scandium-doped wurtzite GaN (8.33% of cation sites), (0001) film, equibiaxial strain +2%, one SQS realization, cell contents Ga44Sc4N48; PBEsol (remark: not checked against measurements); a 3.274 angstrom; c-axis length 5.133 angstrom
gaseous AlEtCl2⁻, doublet, anion of: dichloro(ethyl)aluminium; ωB97X-D3(BJ); stockholder (Hirshfeld) charge on Al 0.10 e; Hirshfeld charge of the ethyl ligand -0.36 e; partial charge per Cl atom (Hirshfeld) -0.37 e; net Hirshfeld spin population at the Al site 0.76; net Hirshfeld spin population (α − β) on CH2CH3 0.11; Hirshfeld Nα − Nβ for each Cl atom 0.07
Cl substituting for Ru at the metastable form of the coincidence interface of RuAl(110) with O-terminated α-quartz SiO2(0001), 1 solute per 1.26 nm², 10:6 surface unit cell match, twist angle 0°, SiO2 strain 1.1% and -1%; PBEsol (remark: not checked against measurements; an idealized interface, with no sites tried inside the SiO2; the partner has distorted; the clean interface may be only metastable; a lower, rearranged form isn't counted; the interface was relaxed in a higher electronic state; the solute relaxes over 1 Å off that site); energy change on moving the solute from a substitutional site in bulk RuAl to the most stable segregation site -4.41 eV
low-density amorphous InGaZnO4 (5.53 g/cm³), 11 O atoms (those within 4 Å of the defect) at an O vacancy (charge 0; the missing O was bonded to 2 In and 1 Ga; nearest metals In at 1.5 Å, Ga at 1.7 Å, In at 2.5 Å, Zn at 3.2 Å and In at 3.5 Å); r2SCAN (remark: not checked against measurements; a learned potential made the glass); mean O 1s binding energy shift in the initial-state approximation, relative to the same atoms without the defect 0.01 eV
gaseous Pb(OH)4, name: tetrahydroxolead; binary-encounter-Bethe (BEB) theory on Hartree-Fock orbitals with an ωB97M-V threshold (remark: not checked against measurements; too low, as an outer core shell is left out); maximum total electron ionization cross section σ_max 9.85 Å²; incident electron energy at maximum ionization cross section 92 eV
single Al adatom on free-standing monolayer h-BN with an H-terminated six-atom ring vacancy (6 rim atoms, one H each), at the relaxed adatom position; r²SCAN+rVV10 (remark: this method missed its lab check); perpendicular distance from the mid-plane of the sheet 2.09 angstrom
WAl5 [P6_322, #182], W interstitial (W_i); r2SCAN (remark: this method missed its lab check on diffusion in compounds; its lowest form is W on Al's site plus Al interstitial; a lower path may exist; may depend on the cell's size); migration barrier perpendicular to the c axis 1.27 eV; activation energy for diffusion in the basal plane (formation + migration), stoichiometric crystal at 300 °C 7.52 eV; activated-state energy for defect transport parallel to the basal plane, measured from the unreconstructed structure 0.40 eV; migration energy along the c axis 1.34 eV; Q∥c (formation plus migration), stoichiometric crystal at 300 °C 7.59 eV; diffusion barrier along [001] with the lowest metastable state along the pathway as the energy zero 1.02 eV
AlRh [Pm-3m, #221], N interstitial (N_i), energetically preferred site, N with 2 Rh and 4 Al neighbors; r2SCAN; partial charge on nitrogen from Bader analysis -2.09 e; QTAIM atomic basin volume of N 11.0 Å^3
rutile TiO2, (100) film strained 25% of the way to the lattice of RuO2, space group Pnnm; r²SCAN+rVV10 (remark: not checked against measurements; its symmetry isn't settled); average Ti bond length 1.959 angstrom; shortest Ti–X bond (X = any bonded atom) 1.956 angstrom; effective coordination number (ECoN) of Ti 6; maximum Ti displacement from the ideal position 0.00 angstrom; maximum O displacement from the ideal position 0.01 angstrom
bixbyite In2O3 [Ia-3], C on O's site next to a vacancy of O, charge 0, C1 symmetry, local vibrational mode: the only one found about its light atoms; r2SCAN (remark: its lab check passed, but had no case like this; the defect has a further local mode, which wasn't calculated); harmonic isotopic shift Δν relative to ¹²C on ¹³C labeling of the defect's C atom -26.5 cm-1
gas-phase reaction InBr3(NHMe2) → InBr3 + HNMe2; a collision-limit estimate on ωB97M-V//PBE0-D3(BJ) (remark: not checked against measurements); log10(k∞,max/s⁻¹) at 200 °C 3.3; log10(k∞,max/s⁻¹) at 300 °C 5.9; log10(k∞,max/s⁻¹) at 400 °C 7.8
perovskite SrTiO3/LaAlO3 (110) superlattice, repeat unit of 2 then 2 cation planes, zero applied stress, space group P2/m, axes a ≤ b of the pseudocubic cell; PBEsol on r²SCAN+rVV10 geometries (remark: not checked against measurements); average oxygen Born charge along a -2.77 e; mean Born effective charge Z*bb of O -2.78 e; mean O Born charge Z* parallel to the c axis -2.82 e